[TASK] O vacancy with 2 Al in place of Zr and Hf beside it near the interface of orthorhombic Hf0.5Zr0.5O2(100) on amorphous SiO2, orthorhombic Hf0.5Zr0.5O2 side, distance to interface 1 = 0.7 Å (remark: one site in one model; one charge is only metastable; the same calculation in HSE06 missed its lab check): E(0/-1) − E_v, orthorhombic Hf0.5Zr0.5O2 = 5.58 eV